Ba3Sr3BiSb2Cl3 (#8) by rev-vdW-DF2 (remark: doubtful: it includes the strain energy of another functional's geometry) => E_mix (ref. BaSrSbCl and BaSrBiCl, both R3m) 0.164 meV/atom